{"formula": "Ag₃Cu₃P₂S₈", "sg": "P1", "case": "Zn_Cu defect (site 2 of 3), 1 out of 6", "xc": "r2SCAN meta-GGA", "M_tot per cell [μB]": 1, "largest on-site spin moment [μB]": 0.220}
{"formula": "IrCo₂Cu₂Al₅", "sg": "C2/m", "xc": "r2SCAN meta-GGA", "closest atom–atom distance [Å]": 2.389}